Calculated properties

HSE06-D3(BJ)//r2SCAN+rVV10 with a CCSD(T) cluster correction predicts that the etch step (*O)SiF3 + H2O(g) → *OH + SiF3(OH)(g) (H2O breaking the last Si-O back bond; once the site has reacted with 2 HF) on α-quartz SiO₂ (10-10) slab, vicinal silanol coverage 7.6 nm⁻² (simulation box with 1.31 nm² in-plane area) (remark: not checked against measurements) has an adsorption energy before reaction (negative if bound) of -0.68 eV, a reaction energy (from the separated reactants to the separated products) of 0.18 eV, a reaction energy (from the separated reactants to the adsorbed products, before desorption) of -0.59 eV and a desorption energy of the gaseous product of 0.76 eV.

DFT-r2SCAN gives a freestanding 1.37 nm thick membrane with (112) surface orientation, made of Al₃Ti (I4/mmm, No. 139) (D0_22 structure, 6 atomic layers thick) (remark: magnetic here, unlike the bulk, perhaps spuriously; functionals differ widely on its moments) a density of states at the Fermi level of 0.441 states/(eV atom).

RPBE on r2SCAN geometries predicts that Ir-site Si in amorphous Ir₄₅Ta₅₅ (mean across local environments, one per site) (remark: not checked against measurements; a learned potential made the glass; only 1 site gave a value; sites were chosen for an easy hop of the host's atom) has a binding energy to a neighbouring Ir vacancy (positive if they attract) of 0.18 eV and a barrier to hop into a neighbouring Ir vacancy of 0.98 eV.

HSE06 on r2SCAN geometries gives a Zn atom (bonded to 5 O at 2.00 to 2.17 Å) in In-Ga-Zn oxide (amorphous, 5:1:3 metal atomic ratio) (undefected host, quenched structure no. 6) (remark: such values missed their lab check; a learned potential made the glass) a quadrupole coupling C_Q of ⁶⁷Zn of -11.4 MHz.

r2SCAN+rVV10 gives F/Au(111) with 3.4 F atoms nm⁻² adsorbed on the originally clean surface (periodic surface cell, 0.87 nm² in area) a mean Bader charge before the modification (surface Au bonded to 1 F of the added atoms) of -0.03 e, a mean Bader charge after the modification (surface Au bonded to 1 F of the added atoms) of 0.16 e, a mean length of the intact back bonds to Au before the modification (surface Au bonded to 1 F of the added atoms) of 2.907 Å and a mean length of the intact back bonds to Au after the modification (surface Au bonded to 1 F of the added atoms) of 2.912 Å.

HSE06-D3(BJ)//r2SCAN+rVV10 gives the reaction Zr* + F* + Zn(C2H5)2(g) → Zr(C2H5)* + ZnF(C2H5)(g) at a top Zr atom (originally bonded to 6 F; already out on the surface, 6.4 Å from its lattice site) on fluorine-terminated m-ZrO₂(-111) with a F surface density of 18.0 nm⁻² (1.33 nm² cell of a rebuilt version of the surface) (remark: not checked against measurements; includes a rearrangement of the surface; the surface has many rebuilt forms, and lower ones may exist; the surface is metastable, as it has a lower form) a reaction energy of the ligand's uptake of 1.20 eV.

r2SCAN+rVV10 gives O/Ir(100) with 20.4 O atoms nm⁻² adsorbed on the originally clean surface (periodic surface cell, 1.18 nm² in area) (remark: a rebuilt layer, which a real surface needn't reach; r2SCAN+rVV10's magnetism here may be an artefact; this coverage is unstable against its neighbours, or a lower structure was missed) a number of broken back bonds in the cell of 40.

DFT (LDA) gives Pb-alloyed BaTiO₃ perovskite with 6 Pb on the Ba sublattice per 8 formula units (single SQS cell, stress σ = 0, SG P4mm, pseudocubic setting with a ≤ b ≤ c) (remark: not checked against measurements; includes local shifts around the defects) a mean polar displacement of Ti along a of 0.000 Å, a mean polar displacement of Ti along b of 0.000 Å and a mean polar displacement of Ti along c of 0.227 Å.

HSE06 on r2SCAN geometries gives an O atom (bonded to 3 Ga; 2.84 Å from the defect) at an O vacancy with two H 4.2 and 7.2 Å away (charge +2; as one H on metal and a hydroxyl; the missing O was bonded to 3 Ga; the metals nearest to the vacant site are Ga at 1.9 Å, Ga at 2.2 Å, Ga at 2.3 Å, Ga at 3.0 Å and Ga at 3.0 Å) in non-crystalline In-Ga oxide of metal composition In:Ga = 1:5 (remark: such values missed their lab check; a learned potential made the glass) a quadrupole coupling C_Q of ¹⁷O of 5.78 MHz.

r2SCAN with half a core hole predicts that an O atom (neighbours Ga at 1.82 Å (which has 4 O), Ga at 1.93 Å (5 O), Zn at 1.97 Å (4 O)) in amorphous Ga-Zn oxide (Ga:Zn = 1:1) (defect-free, quenched sample 6, 1 eV broadening, energy scale calibrated to ZnO's measured peak) (remark: such values missed their lab check; a learned potential made the glass) has an onset of the O K-edge absorption (where the cross-section reaches 0.25 Mb) of 532.37 eV, a centroid of the O K-edge absorption (over 528 to 548 eV) of 539.30 eV, a peak energy of the O K-edge absorption (1st of 3 peaks) of 534.5 eV, a peak energy of the O K-edge absorption (2nd of 3 peaks) of 538.2 eV and a peak energy of the O K-edge absorption (3rd of 3 peaks) of 542.9 eV.

collision-limit rate theory on r2SCAN-D4//ωB97X-D3(BJ) gives the protonolysis reaction Ti(CH₃)Cl₃(g) + HCOOH(g) → Ti(HCOO)(CH₃)Cl₂(g) + HCl(g) (remark: the same calculation in ωB97M-V missed its lab check on rates; no saddle was found, and the real rate may be far lower; a second search found a slower path, over a saddle) a log10 of an upper bound on the rate constant in cm³ molecule⁻¹ s⁻¹ (100 °C, high-pressure limit) of -12.5, a log10 of an upper bound on the rate constant in cm³ molecule⁻¹ s⁻¹ (200 °C, high-pressure limit) of -12.0, a log10 of an upper bound on the rate constant in cm³ molecule⁻¹ s⁻¹ (300 °C, high-pressure limit) of -11.6 and a log10 of an upper bound on the rate constant in cm³ molecule⁻¹ s⁻¹ (400 °C, high-pressure limit) of -11.4.

DFT-r2SCAN predicts that the Pᵢ defect in Al (Fm-3m, No. 225) (ground-state site, P neighbors: 6 Al, host Al off-lattice, P source: PH₃, by-product: H₂) (remark: not checked against measurements) has a solution energy (without zero-point energy) of 2.65 eV and a solution energy (with zero-point energy) of 2.47 eV.